Simulation summary

1. elementary step Mo(CH2CHCH2)3(CH2CHCH)* → Mo(CH2CHCH2)3* + CH2CHCH* on Mo(110) at an O precoverage of 9.1 nm⁻², 1.75 nm² cell: harmonic transition-state theory on optB88-vdW//rev-vdW-DF2 (remark: the same calculation in rev-vdW-DF2 missed its lab check on clean surfaces' barriers) log10(kf/s⁻¹) at 200 °C 8.7, log10(kf/s⁻¹) at 300 °C 9.6, log10(kf/s⁻¹) at 400 °C 10.3, log10 of the reverse rate constant in s⁻¹ at 300 °C, per site at unit coverages 2.7